DFT results

SevenNet-0 (machine-learned potential) gives tetragonal ordered CeSn<sub>0.5</sub>Si<sub>0.5</sub>O<sub>4</sub> (space group I-4m2) (+1% biaxial strain in the (110) plane) a strain-induced change in total energy of 1.488 meV atom⁻¹ and a mean in-plane stress σ<sub>∥</sub> (positive = tensile) of 1.694 GPa.
PET-OMat-S (machine-learned potential) gives orthorhombic Fe<sub>4</sub>CoPdNi<sub>2</sub> (space group Amm2) (+4.5% biaxial strain in the (001) plane) a strain-induced change in total energy of 32.83 meV atom⁻¹ and a mean in-plane stress σ<sub>∥</sub> (positive = tensile) of 9.328 GPa.
PBE gives orthorhombic ordered Ta<sub>0.5</sub>Nb<sub>0.5</sub>P (space group Imm2) (-2% biaxial strain in the (001) plane) a strain-induced change in total energy of 15.39 meV atom⁻¹ and a mean in-plane stress σ<sub>∥</sub> (positive = tensile) of -7.688 GPa.
PET-OMat-S (machine-learned potential) predicts that VF2Cl (space group P4/mmm) (+1.5% biaxial strain in the (110) plane) has a strain-induced change in total energy of 2.928 meV atom⁻¹ and a mean in-plane stress σ<sub>∥</sub> (positive = tensile) of 1.687 GPa.